Crystal & Symmetry & System & Method & N↑ − N↓ in the atom's Voronoi cell [electrons] \\
\hline
4H-CSi & P6$_3$mc & magnesium–phosphorus complex (Mg$_\text{Si}$–P$_\text{C}$), 4H polytype, charge 0, spin 1/2, on the quasi-cubic site of C and the quasi-cubic site of Si, about Cs symmetry, nucleus: C with 3 Si at 1.81 to 1.82 Å and 1 Mg at 2.03 Å, 3.56 Å from the atom with the most spin, mean of 2 alike & r²SCAN on HSE06 geometries & 0.039 \\